Calculated properties

1. LiMnAs (space group P4/nmm), (100) surface, 9.6 Å film: DFT (LDA) (remark: not the ground state; doubtful: it includes the strain energy of another functional's geometry) surface energy 1.07 J/m²